Compound  Space group  Method  Bulk elastic modulus [GPa]
MgIr4Ga3  R-3m  r²SCAN  227
BaSe2O5  P21/c  r²SCAN  39
SrIn2Se4  I422  r2SCAN+rVV10  33
Ba2LaBiO6  C2/m  r²SCAN  115
ZrAu6Zn  C2/m  r²SCAN  148
Ca6RhTe2  P-62m  r2SCAN+rVV10  37
LaYMg6  R-3m  r²SCAN  40
Ta2NiSe4S2  C2/m  r2SCAN+rVV10  45